* TiRu3O6 (titanium ruthenium oxide) in P21/c: r2SCAN+U volume 11 Å³ per atom
* Sn3O4 (tin oxide) in C2/m: r2SCAN+rVV10 calculated least direct gap 2.10 eV
* ScNb2O6 (scandium niobium oxide) in P21/c, (11-1) face: r2SCAN surface energy 0.7 J/m²
* Na7TaO6 in R3: r2SCAN volume 13 Å³ per atom
* TiSbO2 in Pmc21: r2SCAN+U+rVV10 magnetic moment 0.0 μB per atom
* Al2AsSe5 in P21/c, no spin: r2SCAN+rVV10 density 4.10 g/cm³, cohesive energy 3.62 eV/atom
* MgNiZrO4 (magnesium nickel zirconium oxide) in P4122: r2SCAN+U calculated least direct gap 2.88 eV
* hetaerolite (ZnMn2O4): r2SCAN+U density 5.24 g/cm³, energy above competing phases -14 meV/atom; vs experiment: density 5.2 g/cm³ (hetaerolite)
* K2Na7Sb3 (potassium sodium antimonide) in I4/mmm: HSEsol calculated band gap 1.1 eV
* CuNiF8 in C2/m: r2SCAN formation energy -1.4 eV per atom
* Sr3TaO5 (strontium tantalum oxide) in P63/m: r2SCAN (remark: the magnetic order is undecided) magnetic moment 0.0 μB per atom
* ScTaCo6 intermetallic in Fm-3m: r2SCAN volume 12 Å³ per atom
* Ni4Pd intermetallic in I4/mmm: r2SCAN+rVV10 shear modulus 94 GPa, Young's modulus 247 GPa
* Ni4AlSi3 (nickel aluminum silicide) in P-6m2: r2SCAN formation energy -0.5 eV per atom
* NiPd2Cd intermetallic in P4/mmm, (100) face: PBEsol surface energy 1.6 J/m²
* In3P2 (indium phosphide) in Cm: r2SCAN+rVV10 formation energy -0.2 eV per atom